First-principles data

freestanding (111)-oriented Hf0.5Zr0.5O2 thin film 5 cation layers thick, cut from the ferroelectric orthorhombic Pca2_1 phase, 4 H2O adsorbed per side and 1 H⁺ moved to the negative side from the positive side for every 45 Å², alternately stacked Hf and Zr planes, polar direction parallel to c by PBEsol on r²SCAN+rVV10 geometries (remark: not checked against measurements; some molecules are loosely bound and turn easily; sensitive to the arrangement of H) → vacuum level at the polarization's positive face minus that at its negative face 0.96 eV